In2AlPAs2 (P-3m1), (10-10)-oriented surface, 10.0 Å film by r2SCAN meta-GGA → electronic density of states near the Fermi level (within about 0.2 eV) 0.266 states/eV per atom
CaAg4Zn2 (I4/mmm) by r2SCAN+rVV10 → electronic density of states near the Fermi level (within about 0.2 eV) 0.325 states/eV per atom
LaNiCuGa (R3m), (11-20)-oriented surface, 10.5 Å film by r2SCAN meta-GGA → electronic density of states near the Fermi level (within about 0.2 eV) 0.764 states/eV per atom
LaRhGa3 (I4mm), (100)-oriented surface, 4.3 Å film by HSE06 hybrid DFT → electronic density of states near the Fermi level (within about 0.2 eV) 0.818 states/eV per atom